First-principles data

Calculations on an atomically thin sheet of SSb4Te5 (space group C2/m) (1 layer) with DFT (LDA) yield an electron affinity of 4.59 eV. Calculations on AsCdSbSn(010) surface (space group Cc) (13.4 Å film) with DFT-r2SCAN yield an electron affinity of 4.33 eV.